At the r2SCAN+D3(BJ) level, PtNO2F6 (Cmmm) shows a unit-cell parameter a of 6.538 Å, a unit-cell edge length b of 6.877 Å, a lattice constant c of 5.538 Å, a density ρ of 4.736 g/cm³, a mean distance to the closest neighbouring atom of 1.672 Å and a minimum distance from O to its nearest neighbors of 1.131 Å.